Simulation summary

formula  case  method  remark  result
InGaZnO4 with an amorphous structure  O atom (neighbours Ga at 1.87 Å (which has 4 O), In at 2.07 Å (5 O), In at 2.13 Å (4 O); 3.26 Å from the defect) at an O vacancy (charge 0; the missing O was bonded to 2 In and 1 Ga; nearest metals In at 1.9 Å, In at 1.9 Å, Ga at 3.0 Å, In at 3.1 Å and Ga at 3.5 Å)  r²SCAN  such values missed their lab check; a learned potential made the glass  C_Q(¹⁷O) 4.17 MHz; η (EFG) 0.52
amorphous In-Ga-Zn-O (In:Ga:Zn = 2:1:1)  O atom (bonded to 3 In at 2.04 to 2.17 Å), defect-free, quenched sample 7  r²SCAN with semicore states  such values missed their lab check; a learned potential made the glass; the sign means little, as η is near 1  C_Q(¹⁷O) -4.86 MHz
amorphous In-Ga-Zn-O (In:Ga:Zn = 3:1:2)  O atom (bonded to 2 In, 1 Ga and 1 Zn at 2.04 to 2.25 Å), defect-free, quenched sample 7  r²SCAN  such values missed their lab check; a learned potential made the glass  C_Q(¹⁷O) 4.28 MHz; η (EFG) 0.69
amorphous ternary oxide containing indium and gallium in a mole ratio of 3 to 1  O atom (bonded to 4 In; 3.47 Å from the defect) at an O vacancy (charge 0; the missing O was bonded to 2 In and 2 Ga; nearest metals Ga at 1.8 Å, In at 1.9 Å, Ga at 2.2 Å, In at 2.7 Å and Ga at 3.3 Å)  HSE06 on r²SCAN geometries  such values missed their lab check; a learned potential made the glass; it may ionize in a larger cell; the sign means little, as η is near 1  C_Q(¹⁷O) -1.35 MHz
amorphous In-Ga-Zn-O (In:Ga:Zn = 1:3:2)  O atom (bonded to 1 In, 1 Ga and 1 Zn at 1.85 to 2.09 Å), defect-free, quenched sample 2  HSE06 on r²SCAN geometries  such values missed their lab check; a learned potential made the glass  C_Q(¹⁷O) 4.58 MHz